First-principles data

crystal & symmetry & case & functional & result \\
\hline
SnSi₇C₈ & P3m1 & (0001)-plane biaxial strain: +2.4%, cell clamped out of plane & r²SCAN+SOC & hole effective mass (harmonic mean over directions) 0.768 mₑ \\
SnPb₅S₄Se₂ & C2/m & +3% uniaxial strain parallel to [010] & PET-OMAD-S (machine-learned potential) & volume 26.4 Å3/atom \\
Ca-Pt compound CaPt₅ & P6/mmm & (112̄0) biaxial strain, ε = +2% & DFT (PBEsol) & electronic density of states near the Fermi level (within about 0.2 eV) 0.615 states/eV per atom; elastic strain energy 15.53 meV atom⁻¹; avg. in-plane stress (+ = tension) 6.875 GPa \\
indium aluminum arsenide In₃Al₂As₅ & I4̄m2 & at the lattice parameters of In₃Al₂P₅ & AM05 & average electron effective mass 0.09 mₑ \\
sodium lithium niobium oxide NaLiNb₂O₆ & R3 & - & DFT (LDA) & E_form -2.91 eV per atom \\
tin sulfide SnS₂ & P4₂/mnm & - & SCAN & volume 23.4 Å3/atom \\
lithium vanadium titanium oxide Li₃V₃TiO₈ & P2₁/c & - & PBE+U & magnetization M 0.00 μB per atom \\
Pb₄SeS₃ & Pm3̄m & - & DFT (PBEsol) & E_form -0.54 eV per atom \\